Computed values

Calculations on the N2⁺ + Cu + 2e⁻ fragmentation channel of gas-phase Cu(N2) under electron ionization with PBE0-D3(BJ)//ωB97X-D3(BJ) (remark: not checked against measurements) yield a thermochemical onset at 0 K of 15.75 eV.

Calculations on the dissociative attachment process e + IrO2F → O⁻ + IrOF in the gas phase with PBE0-D3(BJ)//ωB97X-D3(BJ) (remark: not checked against measurements) yield a thermochemical onset at 0 K of 2.91 eV.

With ωB97M-V//ωB97X-D3(BJ), we obtain for the gas-phase dissociative electron attachment e⁻ + GeH3(NHMe) → GeH3 + NHMe⁻ (remark: not checked against measurements) a thermochemical onset at 0 K of 2.84 eV.

With B2GP-PLYP-D3(BJ)//ωB97X-D3(BJ), we obtain for dissociative electron capture by gaseous HfCl2(NH2) to form the HfCl2⁻ anion and neutral NH2 (remark: not checked against measurements) a thermochemical onset at 0 K of 3.22 eV.

With CCSD(T)//ωB97X-D3(BJ), we obtain for the gas-phase dissociative electron attachment e⁻ + SnO(OH) → SnO⁻ + OH (remark: not checked against measurements) a thermochemical onset at 0 K of 1.13 eV.

With r2SCAN-D4//ωB97X-D3(BJ), we obtain for the gas-phase EI fragmentation pathway MoCl3(NH2) + e⁻ → [MoCl3]⁺ + NH2 + 2e⁻ (remark: not checked against measurements) a thermochemical onset at 0 K of 11.89 eV.

Calculations on the gas-phase dissociative electron attachment e⁻ + As(OMe)3 → As(OMe)2⁻ + OCH3 with PBE0-D3(BJ)//ωB97X-D3(BJ) (remark: not checked against measurements) yield a thermochemical onset at 0 K of 2.23 eV.

With PBE0-D3(BJ)//ωB97X-D3(BJ), we obtain for electron-impact ion-pair formation from gas-phase GaO(OH) yielding GaO⁺ and OH⁻ (remark: not checked against measurements) a thermochemical onset at 0 K of 11.80 eV.

With CCSD(T)//ωB97X-D3(BJ), we obtain for the gas-phase electron–WHCl3 collision process yielding the WCl3⁺ fragment ion, a neutral H atom and 2 free electrons (remark: not checked against measurements; a ground state's spin is unsure) a thermochemical onset at 0 K of 11.05 eV.

Calculations on dissociative electron capture by gaseous RuH(PF3)4 to form the RuH(PF3)3⁻ anion and neutral PF3 with ωB97M-V//ωB97X-D3(BJ) (remark: not checked against measurements) yield a thermochemical onset at 0 K of -1.13 eV.

With PBE0-D3(BJ)//ωB97X-D3(BJ), we obtain for the gas-phase dissociative ionization e⁻ + GeH3(iBu) → GeH3⁺ + iBu + 2 e⁻ (remark: not checked against measurements) a thermochemical onset at 0 K of 11.11 eV.

With ωB97M-V//ωB97X-D3(BJ), we obtain for the gas-phase dissociative ionization e⁻ + MoCl3(NH2) → MoCl2(NH2) + Cl⁺ + 2 e⁻ (remark: not checked against measurements) a thermochemical onset at 0 K of 16.30 eV.

Calculations on the gas-phase electron–InFBr2 collision process yielding the InBr2⁺ fragment ion, a neutral F atom and 2 free electrons with PBE0-D3(BJ)//ωB97X-D3(BJ) (remark: not checked against measurements) yield a thermochemical onset at 0 K of 12.11 eV.

Calculations on dissociative electron capture by gaseous InHF2 to give InF2⁻ and atomic hydrogen with CCSD(T)//ωB97X-D3(BJ) (remark: not checked against measurements) yield a thermochemical onset at 0 K of -0.27 eV.

With r2SCAN-D4//ωB97X-D3(BJ), we obtain for the gas-phase ion-pair formation e⁻ + Sn(tBu)(NMe2)3 → Sn(tBu)(NMe2)2⁺ + NMe2⁻ + e⁻ (remark: not checked against measurements) a thermochemical onset at 0 K of 7.68 eV.

Calculations on the gas-phase dissociative ionization e⁻ + TeMe2 → TeMe + CH3⁺ + 2 e⁻ with B2GP-PLYP-D3(BJ)//ωB97X-D3(BJ) (remark: not checked against measurements) yield a thermochemical onset at 0 K of 11.92 eV.